Y2NiGa12 (P4/nbm)
functional: r2SCAN meta-GGA
occupation n_4p per Ga atom: 2.1
barycentre of the filled part of the Ga 4p band referenced to the Fermi energy: -4.00 eV

Sr6In5 (Immm)
functional: r2SCAN meta-GGA
Drude plasma frequency: 1.92 eV
Fermi velocity v_F (rms): 3.25 ×10⁵ m/s
λ × ρ_0: 51.1 ×10⁻¹⁶ Ω m²
ω_p,min: 1.85 eV
ħω_p (max): 1.97 eV
product of bulk resistivity and mean free path (ρ_0λ) along the optimal axis: 50.6 ×10⁻¹⁶ Ω m²